{"formula": "tetragonal HfPd2Si2(100) surface", "sg": "I4/mmm", "case": "3.9 Å film", "xc": "r2SCAN", "surface energy σ [J/m²]": 1.67}
{"formula": "hexagonal ordered Ba0.5Ca0.5As(11-20) surface", "sg": "P-6m2", "case": "11.8 Å film", "xc": "LDA", "remark": "doubtful: it includes the strain energy of another functional's geometry", "surface energy σ [J/m²]": 0.82}
{"formula": "cubic TiRuRhZn(110) surface", "sg": "F-43m", "case": "4.3 Å film", "xc": "r2SCAN", "surface energy σ [J/m²]": 2.19}
{"formula": "hexagonal Rh3Pt(0001) surface", "sg": "P6_3/mmc", "case": "8.8 Å film", "xc": "rev-vdW-DF2", "remark": "doubtful: it includes the strain energy of another functional's geometry", "surface energy σ [J/m²]": 2.19}
{"formula": "orthorhombic CsUAuSe3(110) surface", "sg": "Cmcm", "case": "12.0 Å film", "xc": "r2SCAN", "remark": "doubtful: it includes the strain energy of another functional's geometry", "surface energy σ [J/m²]": 0.41}
{"formula": "CdZnSSe", "sg": "Pmn21", "case": "(110) surface, 14.0 Å film", "xc": "PET-OMAD-S (machine-learned potential)", "surface energy σ [J/m²]": 0.36}
{"formula": "tetragonal Mn4Co3Ni(110) surface", "sg": "P4/mmm", "case": "6.0 Å film", "xc": "r²SCAN+rVV10", "remark": "doubtful: it includes the strain energy of another functional's geometry", "surface energy σ [J/m²]": 2.64}
{"formula": "Cu3Au-type CrPt3(111) surface", "case": "4.5 Å film", "xc": "SevenNet-0 (machine-learned potential)", "surface energy σ [J/m²]": 1.34}
{"formula": "HfMoN", "sg": "P4/nmm", "case": "(100) surface, 9.5 Å film", "xc": "MS-B86bl", "remark": "doubtful: it includes the strain energy of another functional's geometry", "surface energy σ [J/m²]": 3.06}
{"formula": "laurionite-type BaHOCl(010) surface", "case": "4.8 Å film", "xc": "r2SCAN", "surface energy σ [J/m²]": 0.23}
{"formula": "tetragonal Zr2Nb(001) surface", "sg": "P4/nmm", "case": "11.3 Å film", "xc": "ADP (force field)", "surface energy σ [J/m²]": 0.99}
{"formula": "rhombohedral Y2PTe(11-20) surface", "sg": "R-3m", "case": "6.1 Å film", "xc": "PET-OMAD-S (machine-learned potential)", "surface energy σ [J/m²]": 1.24}
{"formula": "cubic WRu2Zn(110) surface", "sg": "Fm-3m", "case": "8.6 Å film", "xc": "r²SCAN+SOC", "surface energy σ [J/m²]": 2.73}
{"formula": "monoclinic Au2Ag3Zn6(100) surface", "sg": "C2/m", "case": "12.5 Å film", "xc": "LDA", "remark": "doubtful: it includes the strain energy of another functional's geometry", "surface energy σ [J/m²]": 0.96}
{"formula": "orthorhombic CsRbTe3(110) surface", "sg": "Cmc2_1", "case": "6.8 Å film", "xc": "PET-OMat-S (machine-learned potential)", "surface energy σ [J/m²]": 0.10}
{"formula": "GaGe2Bi", "sg": "I-42d", "case": "(110) surface, 8.5 Å film", "xc": "TM", "remark": "doubtful: it includes the strain energy of another functional's geometry", "surface energy σ [J/m²]": 0.70}
{"formula": "CaZnO2", "sg": "Pnma", "case": "(001) surface, 5.3 Å film", "xc": "TM", "remark": "doubtful: it includes the strain energy of another functional's geometry", "surface energy σ [J/m²]": 1.23}
{"formula": "tetragonal PdAu4Ag4(100) surface", "sg": "I4/mmm", "case": "8.6 Å film", "xc": "AM05", "remark": "doubtful: it includes the strain energy of another functional's geometry", "surface energy σ [J/m²]": 1.51}
{"formula": "tetragonal BaY2Ag3(110) surface", "sg": "P4/mmm", "case": "10.5 Å film", "xc": "r²SCAN+rVV10", "remark": "doubtful: it includes the strain energy of another functional's geometry", "surface energy σ [J/m²]": 0.96}
{"formula": "cubic RuCuAl2(110) surface", "sg": "Fm-3m", "case": "6.3 Å film", "xc": "BEEF-vdW", "remark": "doubtful: it includes the strain energy of another functional's geometry", "surface energy σ [J/m²]": 1.48}
{"formula": "monoclinic Ba2MgO3(001) surface", "sg": "C2/c", "case": "18.7 Å film", "xc": "HSE06", "surface energy σ [J/m²]": 0.71}
{"formula": "CoPt3Ni2", "sg": "Cmmm", "case": "(010) surface, 11.4 Å film", "xc": "r2SCAN", "remark": "doubtful: it includes the strain energy of another functional's geometry", "surface energy σ [J/m²]": 2.20}
{"formula": "LaSc5Zn4", "sg": "P4/mmm", "case": "(101) surface, 13.1 Å film", "xc": "r²SCAN+SOC", "remark": "doubtful: it includes the strain energy of another functional's geometry", "surface energy σ [J/m²]": 1.43}
{"formula": "VCrRuGa", "sg": "F-43m", "case": "(110) surface, 8.4 Å film", "xc": "PBEsol", "remark": "doubtful", "surface energy σ [J/m²]": 2.29}
{"formula": "tetragonal Ti4Pd4Zn(001) surface", "sg": "I4/mmm", "case": "7.6 Å film", "xc": "r²SCAN+SOC", "remark": "doubtful: it includes the strain energy of another functional's geometry", "surface energy σ [J/m²]": 1.91}
{"formula": "Ir3Pt", "sg": "P4/mmm", "case": "(110) surface, 9.6 Å film", "xc": "LDA", "remark": "doubtful: it includes the strain energy of another functional's geometry", "surface energy σ [J/m²]": 3.17}
{"formula": "tetragonal Ta2NbRu2Cu(110) surface", "sg": "P4mm", "case": "6.4 Å film", "xc": "PET-OMat-S (machine-learned potential)", "surface energy σ [J/m²]": 2.05}
{"formula": "Sc2In2S", "sg": "R-3m", "case": "(11-20) surface, 3.5 Å film", "xc": "LDA", "remark": "doubtful: it includes the strain energy of another functional's geometry", "surface energy σ [J/m²]": 1.00}
{"formula": "tetragonal V2MoAu(101) surface", "sg": "P4/nmm", "case": "9.0 Å film", "xc": "r2SCAN", "surface energy σ [J/m²]": 2.55}
{"formula": "Sc2ZrN3", "sg": "Immm", "case": "(001) surface, 19.1 Å film", "xc": "SevenNet-l3i5 (machine-learned potential)", "surface energy σ [J/m²]": 1.97}
{"formula": "NpPt", "sg": "Cmcm", "case": "(010) surface, 10.3 Å film", "xc": "r2SCAN", "remark": "doubtful: it includes the strain energy of another functional's geometry", "surface energy σ [J/m²]": 0.78}
{"formula": "tetragonal HfTi2Si2(101) surface", "sg": "P4/mbm", "case": "10.5 Å film", "xc": "HSE06", "remark": "doubtful: it includes the strain energy of another functional's geometry", "surface energy σ [J/m²]": 2.52}